First-principles data

Task: estimate the r²SCAN+SOC result for γ′-PtFe₃N.
Answer: net moment 1.75 μB/atom
In experiments on it, the saturation moment per atom is 1.58 μB (fcc).

Q: What does vdW-DF2 give for NaLiSrSiO4 (I-4) (-3% biaxial strain in the (001) plane, other dimensions held)?
A: The energy relative to the unstrained cell is 17.21 meV/atom and the mean in-plane stress, positive in tension is -7.622 GPa.